First-principles data

Calculations on ferroelectric LiNbO₃ (space group #161) (+2.4% [11-20] uniaxial strain) with GGA-PBE yield a unit-cell edge length a of 5.198 angstrom, a lattice constant c of 13.95 angstrom, a D_calc of 4.446 g/cm3, a mean nearest-neighbour distance of 1.924 angstrom, a minimum first-shell coordination distance d_min of Nb of 1.872 angstrom and a longest Nb bond length in the first coordination shell of 1.911 angstrom. As measured, unstrained LiNbO3 (R3c) has a = 5.148, c = 13.863 Å (297 K) and a density of 4.65 g/cm³ (congruent composition). With SevenNet-0 (machine-learned potential), we obtain for a 2D form of SnSe₂ (under an in-plane biaxial strain of +1%) (remark: without LO-TO splitting) a highest phonon wavenumber at q = 0 (without LO–TO splitting) of 185 cm⁻¹.